DFT results

Formula	Case	Functional	Remark	Hf 4f7/2 CLS relative to the substrate component [eV]
hydroxylated monoclinic HfO2(001) surface (7.6 bridging OH/nm²)	surface Hf atom (bonded to 6 O, and to N of the adsorbate; 1.0 Å below the adsorbate-free surface's top heavy atom) beside reacted ZrCp(NMe2)3 (turned into C11H24N3Zr (with H from the slab, on Hf and O)), coverage 0.95 per nm²	HSE06 ΔSCF on r2SCAN+rVV10 geometries	its lab check passed, but had no case like this; other products may be lower; less sure for a transition metal in a compound	0.17